Formula; System; Theory; Remark; Relaxation energy (charge +2, from the geometry of charge +1) [eV]; Huang Rhys factor (charge +2, from the geometry of charge +1); Effective phonon energy (charge +2, along the +2/+1 configuration coordinate) [meV]; Relaxation energy (charge +1, from the geometry of charge +2) [eV]; Huang Rhys factor (charge +1, from the geometry of charge +2); Effective phonon energy (charge +1, along the +2/+1 configuration coordinate) [meV]
4H-carborundum; interstitial N paired with substitutional N on the C site, C(k) site, total magnetization 0 μ_B (q = +2) and 1 μ_B (q = +1); HISS; "the pair isn't bound at some charges; such values missed their lab check"; 0.54; 6.8; 74; 0.57; 6.8; 79